First-principles data

Compound & System & Theory & Remark & Core-level C 1s binding-energy shift (relative to C bonded to 3 H and C in gaseous tBuCOOH, a mean over 3 such atoms) [eV] & Initial-state part of the C 1s shift (relative to C bonded to 3 H and C in gaseous tBuCOOH, a mean over 3 such atoms) [eV] & Final-state (screening) part of the C 1s shift (relative to C bonded to 3 H and C in gaseous tBuCOOH, a mean over 3 such atoms) [eV] \\
\hline
dehydrated amorphous SiO$_2$ with strained, exposed Si sites and 1.4 free OH/nm² & C atom (in C5H9O2; bonded to 3 H and C; one of 3 alike) of reacted tBuCOOH (split into C5H9O2 (on Si) and H (on O)), adsorbate coverage of 0.69 per nm² & r2SCAN ΔSCF on r2SCAN+rVV10 geometries & not checked against measurements; one small patch, and a learned potential made the glass; the surface is metastable, as it has a lower form; other products may be lower & 0.11 & 0.63 & -0.52 \\